Simulation summary

| formula | symmetry | system | functional | result |
|---|---|---|---|---|
| MgO(100) on top of SnTe(100) | - | - | r²SCAN+rVV10 with HSE06 band edges | valence band offset ΔEv (positive if lower in the substrate) -2.64 eV; conduction band offset ΔEc (positive if lower in the substrate) 3.80 eV |
| KMgF3(100) on a SrMnO3(100) substrate | - | - | r²SCAN+rVV10 | work of interfacial separation 1.81 J/m2; shortest nearest-neighbor distance across the interface 2.00 Å; interface dipole barrier -3.13 eV |
| CsRb2YNb2O8 | #164 | (0001) slab | r²SCAN | VBM depth below vacuum 6.19 eV |
| HfS2(0001) on top of AgGaS2(110) | - | - | r²SCAN+rVV10 with HSE06 band edges | valence band offset ΔEv (positive if lower in the substrate) -0.405 eV; conduction band offset ΔEc (positive if lower in the substrate) -0.830 eV |